First-principles data

1. Tl2Hg2PdCl8 (C2/m), hole carriers: r²SCAN with spin–orbit coupling (remark: The holes are so heavy that they may hop rather than move in bands, which the calculation assumes) S at carrier concentration 1e+18 cm⁻³ and T = 600 K 782 μV K⁻¹, S at carrier concentration 1e+19 cm⁻³ and T = 600 K 583 μV K⁻¹, S at carrier concentration 1e+20 cm⁻³ and T = 600 K 385 μV K⁻¹, S at carrier concentration 1e+21 cm⁻³ and T = 600 K 190 μV K⁻¹
2. TlCu(SeO4)(OH) (P21/m): r²SCAN+rVV10 average self-force constant of Tl 34 N/m, average self-force constant of Cu 220 N/m, average self-force constant of H 272 N/m, average self-force constant of Se 883 N/m, average self-force constant of O 277 N/m